Simulation summary

At the GGA-PBEsol level, Si3Ge4 in C2/m (at 1 GPa) shows a hole conductivity effective mass (directional harmonic mean) of 0.137 m₀. According to GGA-PBEsol, Al3NAs2 in P-3m1 has a density of states N(E) averaged over approximately EF ± 0.2 eV of 0.279 states/eV per atom. At the PBEsol+D3 level, CdN4H8Cl2 in C2/m shows an electron band mass of 0.86 m₀. According to GGA-PBEsol, TiCoCuZn in F4̄3m has a C12 of 156.5 GPa, a C44 of 90.85 GPa, a largest on-site spin moment of 0.217 μB, a Poisson's ratio νH in the Hill approximation of 0.367, a polycrystalline longitudinal sound velocity of 5.458 km/s and a S-wave velocity of the polycrystalline material of 2.505 km/s. At the HSE level, zircon-type ytterbium arsenate (-1.5% uniaxial strain along [001]) (remark: 4f levels left out) shows a theoretical VBM–CBM gap of 6.07 eV. At the sX-LDA level, K₂PdHg₂Cl₈ in C2/m shows a theoretical VBM–CBM gap of 3.36 eV. At the HISS level, Pb₂SiC in R3m (at 0.5 GPa) shows an atomic volume of 21.1 Å^3/atom. At the mBEEF level, CaBPO5 in P3221 shows a hole conductivity effective mass (directional harmonic mean) of 1.407 m₀. According to PET-MAD-S 1.6 (machine-learned potential), In4Al2P3As3 in P3m1 has a lowest zone-center optical phonon frequency (negative if imaginary) of 32.38 1/cm. At the r2SCAN+D3(BJ) level, lutetium sulfide (Lu₂S₃) in Pnma shows a mass per unit volume of 7.386 g/cm^3, a mean distance to the closest neighbouring atom of 2.704 Å, an a of 10.37 Å, a b lattice parameter of 3.756 Å, a unit cell dimension c of 10.30 Å and a Lu-site bond length averaged over the 7 nearest neighbours of 2.737 Å. In experiments on Lu2S3 (corundum, R-3c), the density is 6.26 g/cm³. According to HSE, MgAg2Zn in P4/mmm has a theoretical VBM–CBM gap of 0.00 eV. According to BEEF-vdW, PtAgCu6 in P4/mmm (remark: doubtful) has a density of states N(E) averaged over approximately EF ± 0.2 eV of 0.268 states/eV per atom. According to HSE, Pt₆Pd₅Si in Cmmm (on the lattice of Pt6Ni5Si) has a density of states N(E) averaged over approximately EF ± 0.4 eV of 0.712 states/eV per atom. According to GGA-PBEsol, Fe₆NO in R3̄ has a C13 of 121.8 GPa, a C33 of 271.9 GPa, a C44 of 97.99 GPa, a largest on-site spin moment of 1.903 μB, a Poisson's ratio νH in the Hill approximation of 0.289 and a polycrystalline longitudinal sound velocity of 6.192 km/s. At the BEEF-vdW level, Cu₂SiTe₃ in Cc (remark: doubtful: it includes the strain energy of another functional's geometry) shows a formation energy per atom of -0.05 eV per atom. According to r²SCAN, YbPd₂Pt in P4/mmm (-0.8% biaxial strain in the (001) plane) (remark: doubtful) has a mean Fermi velocity ⟨vF⟩ of 0.711 10⁵ m/s. At the GGA-PBEsol level, V₇Ru in I4/mmm (-4.5% uniaxial strain along [001], other dimensions held) shows a density of states N(E) averaged over approximately EF ± 0.2 eV of 0.934 states/eV per atom, an E_strained − E_unstrained of 29.71 meV per atom and a uniaxial stress (tension positive) of -17.90 GPa. At the GGA-PBEsol level, Ni2CuZn in Fm-3m (on the lattice of Ni2CuSn) shows a density of states N(E) averaged over approximately EF ± 0.2 eV of 0.369 states/eV per atom, a mean Fermi velocity ⟨vF⟩ of 4.883 10⁵ m/s and a largest on-site spin moment of 0.000 μB. At the SOGGA level, Ge₃Sn₂SeTe₄ in Imm2 (+2% biaxial strain in the (001) plane) shows a theoretical VBM–CBM gap of 0.00 eV. At the GW (G₀W₀@PBEsol) level, hexagonal boron nitride shows a theoretical VBM–CBM gap of 5.10 eV. Measurements on it find a band gap of 5.95 eV (hexagonal, single crystal, direct). At the HSE level, Na2SnCl4I2 in I4/mmm shows a theoretical VBM–CBM gap of 2.78 eV. According to LAK, BeZn₄S₃Se₂ in R3m has a hole conductivity effective mass (directional harmonic mean) of 0.464 m₀. At the MS-B86bl level, Cr₈InGa in P4/m (+4.5% shear strain between [110] and [001]) shows a density of states N(E) averaged over approximately EF ± 0.2 eV of 0.116 states/eV per atom and a largest on-site spin moment of 1.943 μB. According to r²SCAN, Sb₄Al₃P₆As in R3m has a mass per unit volume of 3.445 g/cm^3, a mean distance to the closest neighbouring atom of 2.482 Å, an a of 3.782 Å, a unit cell dimension c of 96.74 Å and a Sb-site bond length averaged over the 4 nearest neighbours of 2.893 Å.